DFT results

Compound; Symmetry; System; Theory; Remark; Electron affinity [eV]
P2 Si1; Pbam; two-dimensional structure, thickness 1 layer; vdW-DF2; -; 4.00
Sb2 Se1 Te2; -; neutral antisite Te on the Se sublattice in a sheet, supercell size: 35 atoms; DFT (PBEsol); doubtful; 4.57
(112̄0)-oriented wurtzite AlP surface; -; 5.8 Å slab; DFT-LDA; -; 4.71
As2 Ga5 Sb3; -; (100) surface slab, film thickness ~8 Å, {110}-oriented with respect to the parent cubic axes; HSE06 hybrid DFT; -; 3.73
(010)-oriented Al3 As1 P1 Sb1 surface; Cm; 6.1 Å slab; DFT (PBE); -; 4.96
(110)-oriented Pb2 Se3 Sn4 Te3 surface; P2/m; 7.6 Å slab; r2SCAN meta-GGA; -; 4.30
Bi1 Cl4 Li1; C2/m; two-dimensional structure, 3-layer; PBE+D3(BJ); -; 4.59
Sb4SeTe5; C2/m; (010) surface, 4.2 Å film; revPBE; -; 3.17
Cl8 Mn2 Ni1 Pt1; -; two-dimensional structure; r2SCAN meta-GGA; not the ground state; 5.32
SnGeSe2; P21/m; sheet, 2 layers; rev-vdW-DF2; -; 4.12
(112̄0)-oriented Cd1 Mn1 Te2 surface; R3m; 4.6 Å slab; DFT (PBE); not the ground state; 4.12
(101̄0)-oriented Pb2 Se1 Sn1 Te2 surface; P3̄m1; 11.8 Å slab; DFT-LDA; -; 4.31
Sb2S3; C2/m; sheet, 1 layer; PBE+D3; -; 4.60
(0001)-oriented Ga3 N1 O3 surface; P6₃/m; 6.2 Å slab; HSE06@PBE; -; 4.27
(010)-oriented O4 Si1 Sn1 surface; Cmmm; 9.7 Å slab; DFT (PBE); -; 5.55
Cd3Se2Te; P3m1; (11-20) surface, 6.7 Å film; DFT-LDA; -; 4.32
1T-HfS₂; P3̄m1; two-dimensional structure, 2-layer; PBE0@PBE; -; 4.44
(001)-oriented C2 Mg1 surface; I4/mmm; 14.1 Å slab; HSE06@PBE; -; 4.28
Mg1 Te3 Zn2; -; (100) surface slab, film thickness ~11 Å, {110}-oriented with respect to the parent cubic axes; PBE+D4; -; 3.33
Janus SnSSe; -; two-dimensional structure, 4-layer; PBE+D3(BJ); doubtful; 5.92
MgSb2O6; P42/mnm; (100) surface, 9.5 Å film; r2SCAN meta-GGA; -; 6.30
O5 S3 W4; Cm; two-dimensional structure, thickness 1 layer; HSEsol; doubtful; 3.78
As1 Hg3 I1 S1 Se3; P6₃mc; two-dimensional structure, 3-layer; DFT-LDA; doubtful; 4.36
InGaSe2; P3m1; sheet, 2 layers; r2SCAN meta-GGA; -; 4.48